Simulation summary

Within r²SCAN, O₆PdSrTe in P312, #149 is found to have a theoretical density of 5.47 g/cc, an E_hull (compound itself excluded from the hull) of -65 meV atom⁻¹ and a cohesive energy of 4.32 eV atom⁻¹. Within r²SCAN, AsCdGeP in I2₁2₁2₁, #24 is found to have a theoretical density of 5.07 g/cc, an E_hull (compound itself excluded from the hull) of 6 meV atom⁻¹ and a cohesive energy of 2.96 eV atom⁻¹. Within LDA, platinum digermanide in Pnnm, #58 is found to have a theoretical density of 11.03 g/cc, an E_hull (compound itself excluded from the hull) of -10 meV atom⁻¹ and a density of states at the Fermi level of 0.33 per eV per atom. LaIrO4 in P21/c was studied in r²SCAN, where its theoretical density equals 8.24 g/cc, its E_hull (compound itself excluded from the hull) equals 37 meV atom⁻¹, its cohesive energy equals 5.79 eV atom⁻¹ and its density of states at the Fermi level equals 0.25 per eV per atom. AuScSi in P-6m2, #187 was studied in r²SCAN, where its theoretical density equals 8.46 g/cc, its E_hull (compound itself excluded from the hull) equals -58 meV atom⁻¹, its cohesive energy equals 4.84 eV atom⁻¹ and its density of states at the Fermi level equals 0.12 per eV per atom. Within r²SCAN, Sr2FePdO6 in R-3 is found to have a theoretical density of 6.13 g/cc, an E_hull (compound itself excluded from the hull) of 39 meV atom⁻¹, a cohesive energy of 4.86 eV atom⁻¹ and a density of states at the Fermi level of 0.17 per eV per atom. Within r2SCAN+rVV10, Se₄SiZn₂ in I-4, #82 is found to have a theoretical density of 4.93 g/cc, an E_hull (compound itself excluded from the hull) of 13 meV atom⁻¹ and a cohesive energy of 3.39 eV atom⁻¹. Ti3MoN4 in Pm-3m was studied in HSE06, where its theoretical density equals 6.45 g/cc and its E_hull (compound itself excluded from the hull) equals 107 meV atom⁻¹.